HSE06 defect and phase energies in mass action predicts that GaSe with Cd impurities at 10^18.2 cm⁻³, grown at 900 °C under conditions corresponding to 1 on a scale from anion-poor (0) to anion-rich (1) has a supersaturation in energy terms of 0.325 eV. r²SCAN predicts that ZnAl in R-3m has a volumetric mass density of 5.02 g/cc, a ΔE vs. competing phases of 30 meV/atom, a cohesive energy (E_coh) of 2.50 eV atom⁻¹ and a density of states at the Fermi level of 0.29 per eV per atom.